{"compound": "Bi4GeS7", "space_group": "P21/m", "method": "vdW-DF-cx", "formation energy [eV per atom]": -0.37}
{"compound": "orthorhombic CsSc₈Te₁₀", "space_group": "Pmm2", "method": "r2SCAN meta-GGA", "formation energy [eV per atom]": -1.41}
{"compound": "PbBi2O4", "space_group": "P21", "method": "optB86b-vdW", "formation energy [eV per atom]": -1.25}
{"compound": "cubic Al₂HgS₄", "space_group": "Fd3̄m", "method": "r²SCAN+rVV10", "formation energy [eV per atom]": -0.99}
{"compound": "orthorhombic LaN₂W", "space_group": "Pnma", "method": "r2SCAN meta-GGA", "formation energy [eV per atom]": -1.02}
{"compound": "orthorhombic F₃Pb", "space_group": "Pmn2₁", "method": "HSE06+D3", "formation energy [eV per atom]": -2.13}
{"compound": "zircon-type LuO₄V", "method": "r2SCAN meta-GGA", "formation energy [eV per atom]": -3.25}
{"compound": "L12 TiIr3", "space_group": "Pm-3m", "method": "r2SCAN meta-GGA", "formation energy [eV per atom]": -0.79}
{"compound": "triclinic Ge₈K₁₅NaO₃₃Zn₈", "space_group": "P1", "method": "r2SCAN meta-GGA", "formation energy [eV per atom]": -1.84}
{"compound": "monoclinic CdHg₄Te₅", "space_group": "P2₁", "method": "r²SCAN+rVV10", "formation energy [eV per atom]": -0.19}
{"compound": "tetragonal AlO₄Ta", "space_group": "P4̄2₁m", "method": "r2SCAN meta-GGA", "formation energy [eV per atom]": -3.17}
{"compound": "orthorhombic O₄Tl₂U", "space_group": "Cmce", "method": "r²SCAN+rVV10", "formation energy [eV per atom]": -2.28}
{"compound": "triclinic O₂₆W₆Y₅", "space_group": "P1̄", "method": "r²SCAN+U", "formation energy [eV per atom]": -2.79}
{"compound": "monoclinic Cd₇GeMg₁₆S₁₆Se₈", "space_group": "Pm", "method": "HSEsol", "formation energy [eV per atom]": -1.23}
{"compound": "cubic As₆Mg₄Rh₇", "space_group": "Im3̄m", "method": "revTPSS", "formation energy [eV per atom]": -0.66}
{"compound": "Hf8Ti16TlC16S12", "space_group": "P-6m2", "method": "r2SCAN meta-GGA", "formation energy [eV per atom]": -1.23}